Calculated properties

Q: What does DFT (r2SCAN) give for a neutral In_i center in InHf4C2As (space group No. 187) (32-atom cell, from the pure elements)?
A: The defect formation enthalpy ΔHf is 2.13 eV.